{"compound": "BSG (Si30B8O72, B:Si = 4:15)", "system": "one N2 molecule", "method": "transition-state theory on rev-vdW-DF2 on r2SCAN+rVV10 geometries", "remark": "not checked against measurements; the glass is a bond-switching model; may hold only below about 10^5 Pa; uncertain by an order of magnitude or more; a real film may be far more permeable", "decadic logarithm of the gas permeability coefficient in mol/(m s Pa), low-concentration limit, 25 °C, median of 5 model cells": -30.1}
{"compound": "a-GaZnO (Ga:Zn = 2:1)", "system": "H atom (of a hydroxyl; nearest O at 0.977 and 1.96 Å; its O has Zn at 1.98 Å (which has 3 O), Zn at 2.00 Å (4 O)) at interstitial H (charge -1; as a hydroxyl; nearest metals Zn at 2.2 Å, Zn at 2.5 Å, Ga at 2.5 Å, Ga at 2.7 Å and Ga at 2.7 Å)", "method": "HSE06 on r2SCAN geometries", "remark": "such values missed their lab check, which had only other elements; a learned potential made the glass; the structure isn't a minimum in HSE06; metals trap two of the electrons; includes a lasting rearrangement of the glass", "²H quadrupolar coupling constant (C_Q) [MHz]": 0.258, "EFG tensor asymmetry": 0.06}
{"compound": "single In adatom on free-standing monolayer h-BN with one B monovacancy under 6% biaxial tensile strain", "method": "r2SCAN+rVV10", "remark": "not checked against measurements; leaving the opening costs more", "cross-layer diffusion barrier starting at the landing site [eV]": 0.00}
{"compound": "GeS2 glass", "system": "reaction S-S + CH3OH → S-OCH3 + H-S of one molecule with one S-S bond, at one 2.06 Å bond picked as typical, with the attacked S bonded to 1 S and 1 Ge, and the leaving S to 2 S at an angle of 107° to the bond, at the transition state", "method": "r2SCAN+rVV10", "remark": "a learned potential made the glass", "imaginary frequency ω_i of the unstable mode in an otherwise rigid glass [1/cm]": 222, "interatomic distance between the attacked and leaving sulfur atoms [Å]": 2.05, "d(S–O) between the attacked atom and the O from the molecule [Å]": 2.40, "distance between the O of the molecule and the transferred H [Å]": 1.93, "distance between the leaving S and the transferred H [Å]": 1.43}